Calculated properties

* tetragonal SrBi₂Ta₂O₉: DFT-r2SCAN (remark: no self-trapped carrier was found) self-trapping energy EST for electrons 0.00 eV
* calcite-type ScBO₃: DFT-r2SCAN self-trapping energy EST for electrons 0.46 eV, depth of the electron polaron state below the conduction band minimum 1.47 eV, depth of the small electron polaron state localised on boron 0.00 eV
* cubic Ba₂SrTeO₆ [Fm3̄m, no. 225]: DFT-r2SCAN self-trapping energy EST for electrons 0.70 eV, depth of the electron polaron state below the conduction band minimum 2.29 eV, electron self-trapping energy at a metal or metalloid site 0.70 eV
* triclinic CdGe₂O₅ [P1̄, no. 2]: DFT-r2SCAN (remark: no self-trapped carrier was found) self-trapping energy EST for electrons 0.00 eV, electron self-trapping energy at a metal or metalloid site 0.00 eV
* monoclinic CuVO₃ [C2/c, no. 15]: DFT-r2SCAN self-trapping energy EST for electrons 0.08 eV, depth of the electron polaron state below the conduction band minimum 0.31 eV
* cubic In₂Ge₂O₇: DFT-r2SCAN (remark: no self-trapped carrier was found) self-trapping energy EST for electrons 0.00 eV
* tetragonal Li₂SrGeTe₄ [I4̄2m, no. 121]: r²SCAN+rVV10 (remark: no self-trapped carrier was found) self-trapping energy EST for electrons 0.00 eV
* tetragonal Pb₃TiO₅ [P4mm, no. 99]: r²SCAN+rVV10 self-trapping energy EST for electrons 0.18 eV, depth of the electron polaron state below the conduction band minimum 0.74 eV, electron self-trapping energy at a metal or metalloid site 0.18 eV
* orthorhombic HfZrO₄ [Cmmm, no. 65]: DFT-r2SCAN self-trapping energy EST for electrons 0.36 eV, depth of the electron polaron state below the conduction band minimum 1.26 eV
* tetragonal Ba₂OTe [P4/nmm, no. 129]: DFT-r2SCAN (remark: no self-trapped carrier was found) self-trapping energy EST for electrons 0.00 eV, electron self-trapping energy at a metal or metalloid site 0.00 eV
* monoclinic BiTa₃O₉ [P2₁/m, no. 11]: DFT-r2SCAN (remark: no self-trapped carrier was found) self-trapping energy EST for electrons 0.00 eV
* β-MgMoO₄: DFT-r2SCAN self-trapping energy EST for electrons 0.89 eV, depth of the electron polaron state below the conduction band minimum 2.04 eV
* perovskite CaSnO₃: DFT-r2SCAN (remark: no self-trapped carrier was found) self-trapping energy EST for electrons 0.00 eV
* BiAlTeO6 [P-31c]: DFT-r2SCAN self-trapping energy EST for electrons 0.63 eV, depth of the electron polaron state below the conduction band minimum 2.00 eV
* RbNbOI4 [C2]: r²SCAN+rVV10 (remark: no self-trapped carrier was found) self-trapping energy EST for electrons 0.00 eV, electron self-trapping energy at a metal or metalloid site 0.00 eV
* rhombohedral Bi₆O₈S [R3̄, no. 148]: DFT-r2SCAN (remark: no self-trapped carrier was found) self-trapping energy EST for electrons 0.00 eV, electron self-trapping energy at a metal or metalloid site 0.00 eV
* tetragonal Sr₂SnO₄ [P4₂/ncm, no. 138]: DFT-r2SCAN (remark: no self-trapped carrier was found) self-trapping energy EST for electrons 0.00 eV, electron self-trapping energy at a metal or metalloid site 0.00 eV
* beta′-MoO₃: DFT-r2SCAN (remark: no self-trapped carrier was found) self-trapping energy EST for electrons 0.00 eV
* monoclinic Cd₃TeO₆: r²SCAN+rVV10 (remark: no self-trapped carrier was found) self-trapping energy EST for electrons 0.00 eV, electron self-trapping energy at a metal or metalloid site 0.00 eV
* monoclinic Bi₃SbTe₆ [P2₁/m, no. 11]: r²SCAN+rVV10 (remark: no self-trapped carrier was found) self-trapping energy EST for electrons 0.00 eV, electron self-trapping energy at a metal or metalloid site 0.00 eV
* rhombohedral BaCeO₃ [R3̄c, no. 167]: r²SCAN+rVV10 self-trapping energy EST for electrons 0.75 eV, depth of the electron polaron state below the conduction band minimum 1.47 eV
* rhombohedral Y₆WO₁₂ [R3̄, no. 148]: DFT-r2SCAN self-trapping energy EST for electrons 0.87 eV, depth of the electron polaron state below the conduction band minimum 1.84 eV
* Sr4SnO6 [Cmce]: DFT-r2SCAN (remark: no self-trapped carrier was found) self-trapping energy EST for electrons 0.00 eV